First-principles data

Compound, Symmetry, Case, Method, Result
SnAg2Se3 (010), "Imm2, #44", 12.6 Å slab, PBEsol, surface energy 0.2 J/m²
TiClI2, Ama2, "Hf substituting for Ti, 1 in 8", LDA, electronic DOS in a window of about ±0.4 eV centered on the Fermi energy 0.944 states/eV per atom; spin polarization near the Fermi level 35.41 %; total spin magnetic moment of the cell 2.819 μB; maximum site-projected spin moment 0.458 μB
SnGeTe2, "Cm, #8", "V_{Te}^× center (site 6 of 8), calculated in a cell of 48 atoms", PBEsol, calculated energy separation between the highest filled and lowest empty states 0.000 eV
Ca2Ag3Au5P4, Pm, -, r2SCAN, volume 19 A^3/atom